Crystal, Symmetry, System, Method, Remark, Formation energy [eV/atom]
tetragonal Li5PSe, P4/mmm, -, MS2, -, -0.96
rhombohedral TaAlCo3Ni, R3m, -, PET-OMat-S (machine-learned potential), -, -0.28
hexagonal Te2Se, P6_3mc, started as P63mc, DFT (r2SCAN), doubtful: it includes the strain energy of another functional's geometry, 0.05
monoclinic FeMnSe3, P2_1/m, -, mBEEF, doubtful: it includes the strain energy of another functional's geometry, -0.31
CoPd5C2, C2, -, DFT (r2SCAN), -, 0.20
hexagonal TaW3Se8, P-6m2, -, r²SCAN+rVV10, -, -0.67
trigonal RhAg2Cu3, P3m1, -, MS-PBEl, doubtful: it includes the strain energy of another functional's geometry, 0.15
monoclinic Mo5Cu, C2/m, -, SOGGA11, doubtful: it includes the strain energy of another functional's geometry, 0.28
monoclinic Sc2Bi2Sb2Se9, Cm, -, rev-vdW-DF2, -, -0.78
tetragonal Cs2SrF4, I4/mmm, -, vdW-DF, -, -3.60
orthorhombic Cu2InBSe4, Ama2, -, DFT (r2SCAN), -, -0.31
cubic As4GeS8, F-43m, -, hybrid DFT (HSE06), -, -0.08
orthorhombic Mn4PdPt, Amm2, -, MACE-MPA-0 (machine-learned potential), -, -0.04
HfTa2Pt2S10, C2/m, -, DFT (LDA), doubtful: it includes the strain energy of another functional's geometry, -1.06
orthorhombic PbSn2HgSe4, Imma, Imma order with 62% unlike pairs, TM, doubtful: it includes the strain energy of another functional's geometry, -0.37
orthorhombic LaCu2AsP, Cmcm, -, DFT-PBEsol, -, -0.74
tetragonal Ta8Ni3Pt, I4/m, -, DFT-PBEsol, -, -0.29
AgCu5, P-3m1, -, DFT (r2SCAN), -, 0.09
tetragonal Hf3Pd5, P4/mmm, -, PET-OMAD-S (machine-learned potential), -, -0.79
tetragonal Rb4HfO4, I-42m, -, MS-PBEl, doubtful: it includes the strain energy of another functional's geometry, -1.93
rhombohedral Pd3AuSn2Sb6, R-3, -, DFT (r2SCAN), -, -0.25
cubic ZrCo3, Pm-3m, -, SevenNet-l3i5 (machine-learned potential), -, -0.22
monoclinic HfZrTiVS8, P2/m, -, DFT (LDA), doubtful: it includes the strain energy of another functional's geometry, -1.40
Sc3Co2Al4, P-6, spins ferromagnetic, DFT (LDA), doubtful: it includes the strain energy of another functional's geometry, -0.56